Simulation summary

* tetragonal NbVCrRu [P4mm, no. 99]: r2SCAN wavelength of the dip in R(λ) 460 nm, reflectance at the dip 57 %